First-principles data

wurtzite AlAs (P63mc) (on the lattice of GaAs) was studied in GGA-PBEsol, where its lowest Γ-point phonon frequency excluding acoustic modes (imaginary reported as negative) equals 65.86 cm-1.
Within GFN1-xTB (tight binding), ordered Sn0.25Si0.75 (P3m1) is found to have a lowest Γ-point phonon frequency excluding acoustic modes (imaginary reported as negative) of 55.44 cm-1.
PbGeC2 (P-4m2) (+1% uniaxial strain along [110]) was studied in GGA-PBE, where its lowest Γ-point phonon frequency excluding acoustic modes (imaginary reported as negative) equals 127.1 cm-1.
ordered InP0.5As0.5 (P-4m2) (+1.5% biaxial strain in the (001) plane) was studied in GFN1-xTB (tight binding), where its lowest Γ-point phonon frequency excluding acoustic modes (imaginary reported as negative) equals 36.76 cm-1.